formula	symmetry	functional	result
vanadium disilicide	Fddd, no. 70	r2SCAN meta-GGA	vib. free energy (50 K) 58 meV atom⁻¹; vib. free energy (100 K) 57 meV atom⁻¹; vib. free energy (200 K) 50 meV atom⁻¹; vib. free energy (298 K) 35 meV atom⁻¹; vib. free energy (600 K) -49 meV atom⁻¹
Cs2Ba2US6	C2/m, no. 12	r²SCAN+rVV10	vib. free energy (50 K) 26 meV atom⁻¹; vib. free energy (100 K) 20 meV atom⁻¹; vib. free energy (200 K) -5 meV atom⁻¹; vib. free energy (298 K) -41 meV atom⁻¹; vib. free energy (600 K) -194 meV atom⁻¹; vib. free energy (1000 K) -457 meV atom⁻¹
Ga2GeO5	Cmcm, no. 63	r2SCAN meta-GGA	vib. free energy (50 K) 74 meV atom⁻¹; vib. free energy (100 K) 73 meV atom⁻¹; vib. free energy (200 K) 65 meV atom⁻¹; vib. free energy (298 K) 51 meV atom⁻¹; vib. free energy (600 K) -29 meV atom⁻¹; vib. free energy (1000 K) -188 meV atom⁻¹
LaPt	Cmcm, no. 63	r2SCAN meta-GGA	vib. free energy (50 K) 14 meV atom⁻¹; vib. free energy (100 K) 5 meV atom⁻¹; vib. free energy (200 K) -29 meV atom⁻¹; vib. free energy (298 K) -75 meV atom⁻¹; vib. free energy (600 K) -259 meV atom⁻¹; vib. free energy (1000 K) -565 meV atom⁻¹
CsFe2S3	Cmcm, no. 63	r²SCAN+rVV10	vib. free energy (50 K) 36 meV atom⁻¹; vib. free energy (100 K) 32 meV atom⁻¹; vib. free energy (200 K) 12 meV atom⁻¹; vib. free energy (298 K) -17 meV atom⁻¹; vib. free energy (600 K) -149 meV atom⁻¹; vib. free energy (1000 K) -383 meV atom⁻¹
CuV3O8	P-1, no. 2	r2SCAN meta-GGA	vib. free energy (50 K) 73 meV atom⁻¹; vib. free energy (100 K) 72 meV atom⁻¹; vib. free energy (200 K) 64 meV atom⁻¹; vib. free energy (298 K) 48 meV atom⁻¹; vib. free energy (600 K) -34 meV atom⁻¹; vib. free energy (1000 K) -197 meV atom⁻¹
sarcopside Fe3(PO4)2	P21/c	r²SCAN+U	vib. free energy (50 K) 85 meV atom⁻¹; vib. free energy (100 K) 83 meV atom⁻¹; vib. free energy (200 K) 76 meV atom⁻¹; vib. free energy (298 K) 61 meV atom⁻¹; vib. free energy (600 K) -16 meV atom⁻¹; vib. free energy (1000 K) -170 meV atom⁻¹
CaCu2S2	P-3m1, no. 164	r2SCAN meta-GGA	vib. free energy (50 K) 32 meV atom⁻¹; vib. free energy (100 K) 28 meV atom⁻¹; vib. free energy (200 K) 9 meV atom⁻¹; vib. free energy (298 K) -21 meV atom⁻¹; vib. free energy (600 K) -154 meV atom⁻¹; vib. free energy (1000 K) -391 meV atom⁻¹